{"compound": "WMo3Se8", "space_group": "P-6m2", "system": "(0001) surface, ending in Se over W, from the bulk band edges", "method": "r2SCAN+rVV10", "valence band maximum below the vacuum level [eV]": 5.11}
{"compound": "CsTaB2O6", "space_group": "Pmn21", "system": "(110) surface, ending in O (out of BO2) over BO (out of BO2) and 2 O, from the bulk band edges", "method": "r²SCAN", "valence band maximum below the vacuum level [eV]": 6.03}
{"compound": "Cl2O3SiSr2(101) surface", "space_group": "I4/m", "system": "terminated by Sr over OCl, from the bulk band edges", "method": "HSE", "valence band maximum below the vacuum level [eV]": 6.79}
{"compound": "BaBiFMn(101) surface", "space_group": "P4/nmm", "system": "terminated by Ba over MnF, from the bulk band edges", "method": "HSE", "valence band maximum below the vacuum level [eV]": 2.85}
{"compound": "As2Mn2Sr(001) surface", "space_group": "I4/mmm", "system": "terminated by half a plane of Sr over As, from the bulk band edges", "method": "r²SCAN", "remark": "The ionisation energy lies outside the usual range, so it may be wrong", "valence band maximum below the vacuum level [eV]": 1.73}
{"compound": "CdCu2GeSe2Te2(100) surface", "space_group": "C2", "system": "terminated by half a plane of Cu over TeSe, from the bulk band edges", "method": "r2SCAN+rVV10", "valence band maximum below the vacuum level [eV]": 4.68}
{"compound": "Cs3HgCl5", "space_group": "Pnma", "system": "(001) surface, ending in Cl over Cs, from the bulk band edges", "method": "HSE", "valence band maximum below the vacuum level [eV]": 7.05}
{"compound": "barium cobalt arsenate (BaCo2(AsO4)2)", "space_group": "R-3", "system": "(0001) surface, terminated by half a plane of Ba over O, from the bulk band edges", "method": "HSE", "valence band maximum below the vacuum level [eV]": 5.02}
{"compound": "GeIn2Se4(110) surface", "space_group": "C2/m", "system": "terminated by half a plane of Ge over Se, from the bulk band edges", "method": "HSE", "valence band maximum below the vacuum level [eV]": 5.13}
{"compound": "caesium hexafluorohafnate (Cs2HfF6)", "space_group": "P-3m1", "system": "(0001) surface, terminated by Cs over 3 F, from the bulk band edges", "method": "HSE", "valence band maximum below the vacuum level [eV]": 9.37}
{"compound": "Mg2HgSe3", "space_group": "Cc", "system": "(33-1) surface, ending in Mg2HgSe3 over Mg2HgSe3, from the bulk band edges", "method": "r2SCAN+rVV10", "valence band maximum below the vacuum level [eV]": 6.20}
{"compound": "Ba3O9SrTa2(01-11) surface", "space_group": "P-3m1", "system": "terminated by BaO over Ba, from the bulk band edges", "method": "r²SCAN", "valence band maximum below the vacuum level [eV]": 3.83}
{"compound": "titanium(IV) oxysulfate (TiO(SO4))", "space_group": "C2/c", "system": "(001) surface, terminated by O over Ti, from the bulk band edges", "method": "HSE", "valence band maximum below the vacuum level [eV]": 10.20}
{"compound": "monoclinic indium(II) selenide(001) surface", "system": "terminated by Se over In, from the bulk band edges", "method": "HSE", "valence band maximum below the vacuum level [eV]": 5.65}
{"compound": "CoF12O4S2Sb2(010) surface", "space_group": "P-1", "system": "terminated by F over F and S, from the bulk band edges", "method": "r2SCAN+U+rVV10", "valence band maximum below the vacuum level [eV]": 8.42}
{"compound": "CuInTeS", "space_group": "Cc", "system": "(110) surface, ending in Te over In, from the bulk band edges", "method": "HSE", "valence band maximum below the vacuum level [eV]": 5.26}
{"compound": "Ba2HfO4(001) surface", "space_group": "I4/mmm", "system": "terminated by O over Ba, from the bulk band edges", "method": "HSE", "valence band maximum below the vacuum level [eV]": 4.51}
{"compound": "AsO8Sc2V(110) surface", "space_group": "I-4m2", "system": "terminated by 2 O over ScV, from the bulk band edges", "method": "r²SCAN", "valence band maximum below the vacuum level [eV]": 8.36}
{"compound": "pyrite-type zinc diselenide(100) surface", "system": "terminated by Se over Zn, from the bulk band edges", "method": "HSE", "valence band maximum below the vacuum level [eV]": 5.38}
{"compound": "Ba3P6Si4(001) surface", "space_group": "P21/m", "system": "terminated by 2 P over Ba, from the bulk band edges", "method": "HSE", "valence band maximum below the vacuum level [eV]": 4.62}
{"compound": "lithium hexafluorobismuthate (LiBiF6)", "space_group": "R-3", "system": "(10-14) surface, terminated by half a plane of F over half a plane of F and LiBiF2, from the bulk band edges", "method": "r²SCAN", "valence band maximum below the vacuum level [eV]": 11.13}
{"compound": "ReO3-type aluminum trifluoride(110) surface", "system": "terminated by half a plane of F over AlF, from the bulk band edges", "method": "HSE", "valence band maximum below the vacuum level [eV]": 14.19}
{"compound": "Al2Ba2S5(100) surface", "space_group": "C2/c", "system": "terminated by S over S and Ba, from the bulk band edges", "method": "r2SCAN+rVV10", "valence band maximum below the vacuum level [eV]": 6.20}
{"compound": "NbO4Ti(100) surface", "space_group": "I41md", "system": "terminated by O over TiNbO2, from the bulk band edges", "method": "r2SCAN+U", "valence band maximum below the vacuum level [eV]": 5.14}
{"compound": "Cd3Se4TeZn2(152) surface", "space_group": "Imm2", "system": "terminated by CdZn2TeSe3 over Cd2Se, from the bulk band edges", "method": "HSE", "valence band maximum below the vacuum level [eV]": 5.72}
{"compound": "LaB2O4Cl", "space_group": "P-1", "system": "(011) surface, ending in O over BO, from the bulk band edges", "method": "r²SCAN", "valence band maximum below the vacuum level [eV]": 7.42}
{"compound": "La3MoO7(110) surface", "space_group": "Cmcm", "system": "terminated by half a plane of O over 2 O and La, from the bulk band edges", "method": "r2SCAN+U", "valence band maximum below the vacuum level [eV]": 4.48}
{"compound": "NaSbF6", "space_group": "Fm-3m", "system": "(110) surface, ending in 2 F over NaSbF2, from the bulk band edges", "method": "r²SCAN", "valence band maximum below the vacuum level [eV]": 10.53}
{"compound": "AlIn3Sb4(101) surface", "space_group": "I-42m", "system": "terminated by In over Sb, from the bulk band edges", "method": "r2SCAN+rVV10", "valence band maximum below the vacuum level [eV]": 4.82}
{"compound": "AlCuSeTe(110) surface", "space_group": "I212121", "system": "terminated by CuAlTe2 over CuAlSe2, from the bulk band edges", "method": "HSE", "valence band maximum below the vacuum level [eV]": 5.73}
{"compound": "Ag2CdSSnTe3(010) surface", "space_group": "Cm", "system": "terminated by CdSnTeS over Ag, from the bulk band edges", "method": "r2SCAN+rVV10", "valence band maximum below the vacuum level [eV]": 5.23}
{"compound": "N3ScW(001) surface", "space_group": "P21/m", "system": "terminated by N over W, from the bulk band edges", "method": "HSE", "valence band maximum below the vacuum level [eV]": 6.72}